{"formula": "B12AsP", "sg": "R3m", "case": "neutral B vacancy (site 3 of 4), 56-atom supercell, elemental reference states", "xc": "PBEsol", "energy of formation [eV]": 5.1}
{"formula": "CaMg4Hf", "sg": "P-6m2", "case": "neutral Mg vacancy (site 2 of 3), 36-atom supercell, elemental reference states", "xc": "PBE", "energy of formation [eV]": 0.7}
{"formula": "InGaAl2N4", "sg": "P2221", "case": "neutral Ga on the Al site (site 2 of 2), 32-atom supercell, elemental reference states", "xc": "PBE", "energy of formation [eV]": 1.9}
{"formula": "Ba2ScTaO6", "sg": "Amm2", "case": "neutral Cu interstitial, 30-atom supercell, elemental reference states", "xc": "MACE-MPA-0 (machine-learned potential)", "energy of formation [eV]": 4.4}
{"formula": "alpha-CaF2", "case": "neutral F vacancy, in the calcium-rich limit, using a cell of 24 atoms", "xc": "r2SCAN+D3(BJ)-ATM", "energy of formation [eV]": 0.7}
{"formula": "In4As3Sb", "sg": "Cm", "case": "neutral In vacancy (site 5 of 6), 32-atom supercell, elemental reference states", "xc": "r2SCAN", "energy of formation [eV]": 3.0}
{"formula": "CSi3", "sg": "P3m1", "case": "neutral native C interstitial, in the silicon-rich limit, using a cell of 36 atoms", "xc": "PET-MAD-S 1.6 (machine-learned potential)", "energy of formation [eV]": -0.1}
{"formula": "GaAl5Sb6", "sg": "P3m1", "case": "neutral Al interstitial, 48-atom cell, from the pure elements", "xc": "PET-OMat-S+D3(BJ) (machine-learned potential)", "energy of formation [eV]": 1.2}
{"formula": "W2SSe3", "sg": "P3m1", "case": "neutral S-on-W antisite (next to 6 Se), 24-atom cell, from the pure elements", "xc": "PBE+D3(BJ)", "energy of formation [eV]": 4.5}
{"formula": "SnSi5C6", "sg": "P31m", "case": "neutral C-on-Si antisite (site 2 of 2), 36-atom cell, from the pure elements", "xc": "PBE+D3", "remark": "doubtful: it includes the strain energy of another functional's geometry", "energy of formation [eV]": 3.3}
{"formula": "ZnInAlS4", "sg": "R3m", "case": "neutral In-on-Zn antisite, 28-atom cell, from the pure elements", "xc": "PBE+D3", "remark": "doubtful: it includes the strain energy of another functional's geometry", "energy of formation [eV]": 1.0}
{"formula": "MnFe6Co", "sg": "Amm2", "case": "neutral Fe vacancy (site 1 of 4), 32-atom cell, from the pure elements", "xc": "MACE-MPA-0 (machine-learned potential)", "energy of formation [eV]": 1.8}
{"formula": "Hf2Ti2CN3", "sg": "R-3m", "case": "neutral N vacancy (next to 6 Ti), 32-atom supercell, elemental reference states", "xc": "PBEsol", "remark": "doubtful: it includes the strain energy of another functional's geometry", "energy of formation [eV]": 3.1}
{"formula": "Cd3SeTe2", "sg": "P3m1", "case": "neutral Cd vacancy (next to 3 Se and 1 Te), 24-atom supercell, elemental reference states", "xc": "PBE+D3", "remark": "doubtful: it includes the strain energy of another functional's geometry", "energy of formation [eV]": 2.9}
{"formula": "InAlAsBi", "sg": "Pm", "case": "neutral In on the Al site (site 1 of 2), 32-atom supercell, elemental reference states", "xc": "PW91", "remark": "doubtful: it includes the strain energy of another functional's geometry", "energy of formation [eV]": 0.3}
{"formula": "HfTaNbC3", "sg": "P3m1", "case": "neutral C vacancy (next to 3 Hf and 3 Ta), 24-atom supercell, elemental reference states", "xc": "WC", "remark": "doubtful: it includes the strain energy of another functional's geometry", "energy of formation [eV]": 1.2}
{"formula": "PdS2", "case": "neutral Pd vacancy in a sheet, in the sulfur-rich limit, using a cell of 24 atoms", "xc": "PBEsol", "energy of formation [eV]": 1.6}
{"formula": "BiGaO3", "sg": "R3c", "case": "neutral Bi on the Ga site, 30-atom supercell, elemental reference states", "xc": "PBE", "energy of formation [eV]": 3.3}
{"formula": "Hf2NbMoN4", "sg": "P-6m2", "case": "neutral N vacancy (next to 3 Hf and 3 Nb), 32-atom supercell, elemental reference states", "xc": "PBEsol", "energy of formation [eV]": 3.3}
{"formula": "InAs", "sg": "P3m1", "case": "neutral H interstitial, under +2% of biaxial strain in the (0001) plane, 36-atom cell, In-rich", "xc": "MACE-MPA-0 (machine-learned potential)", "energy of formation [eV]": 1.2}
{"formula": "GeSi2N4", "sg": "Pm", "case": "neutral Ge vacancy (site 1 of 2), 28-atom supercell, elemental reference states", "xc": "PET-OMat-S (machine-learned potential)", "energy of formation [eV]": 8.5}
{"formula": "W2Mo2S5Se3", "sg": "Pm", "case": "neutral Mo on the W site (next to 4 S and 2 Se), 24-atom supercell, elemental reference states", "xc": "SevenNet-0+D3(BJ) (machine-learned potential)", "energy of formation [eV]": -0.2}
{"formula": "ZrP2", "sg": "Pnma", "case": "neutral Zr vacancy, in the phosphorus-rich limit, using a cell of 24 atoms", "xc": "PBEsol", "energy of formation [eV]": 1.9}
{"formula": "WMoS2Se2", "sg": "P3m1", "case": "neutral Se on the W site, 24-atom supercell, elemental reference states", "xc": "optB88-vdW", "remark": "doubtful: it includes the strain energy of another functional's geometry", "energy of formation [eV]": 6.0}